When the (10-10) surface of Cd3SSe2 (P63mc) (7.3 Å film) is calculated with HSE06, the ionization potential (IP) is 6.26 eV.

When a (001)-oriented CsHg2GaSe4 surface (I222) (13.7 Å slab) is calculated with r2SCAN, the ionization potential (IP) is 5.75 eV.

We ran r²SCAN+D3(BJ)-ATM on a sheet of GaAlSe3 and found that its ionization potential (IP) is 6.45 eV.

When a (110)-oriented Fr2TlRhF6 surface (Fm-3m) (6.5 Å slab) is calculated with r2SCAN, the ionization potential (IP) is 4.98 eV.

We ran r²SCAN+D3(BJ)-ATM on the (001) surface of MgGaAs (C2) (22.5 Å film) and found that its ionization potential (IP) is 3.45 eV.

When a nanosheet of nickel chloride (P63mc) (N = 3 layers) is calculated with rVV10, the ionization potential (IP) is 6.82 eV.

We ran PBEsol on a (100)-oriented In4AlN5 surface (I-4m2) (6.9 Å slab) (remark: doubtful: the cells may differ in a second way, such as a distortion that only some of them made, so their differences needn't come from the stated change) and found that its ionization potential (IP) is 5.33 eV.

When a (001)-oriented lanthanum scandate surface (P21/m) (6.4 Å slab) is calculated with r2SCAN, the ionization potential (IP) is 5.40 eV.

When a (100)-oriented CdHg2Se2Te surface (Cmc21) (13.2 Å slab) is calculated with PBEsol, the ionization potential (IP) is 5.31 eV.

When a (010)-oriented Ag2HgGeSeTe3 surface (Cm) (8.9 Å slab) is calculated with vdW-DF2, the ionization potential (IP) is 5.56 eV.

We ran HSE06 on a (001)-oriented orthorhombic yttrium indium oxide surface (8.2 Å slab) and found that its ionization potential (IP) is 6.82 eV.

When a (110)-oriented Ga2SiS surface (I-42d) (5.9 Å slab) is calculated with HISS, the ionization potential (IP) is 5.63 eV.

We ran PBEsol on a film with its surfaces parallel to the (001) planes of AgBS2 (approximately 9 Å thick, indexed in the ordered unit cell, with Te on the outermost S sites) and found that its ionization potential (IP) is 5.64 eV.

We ran r²SCAN+D3(BJ) on a (110)-oriented YTaN2O surface (Pmc21) (6.3 Å slab) and found that its ionization potential (IP) is 6.27 eV.

When a (010)-oriented LaSeO3F surface (P21/m) (14.7 Å slab) is calculated with HSE06 (remark: doubtful: the cells may differ in a second way, such as a distortion that only some of them made, so their differences needn't come from the stated change), the ionization potential (IP) is 7.37 eV.

When a nanosheet of neptunium triiodide (Cmcm) (N = 2 layers) is calculated with r²SCAN+D3(BJ), the ionization potential (IP) is 5.50 eV.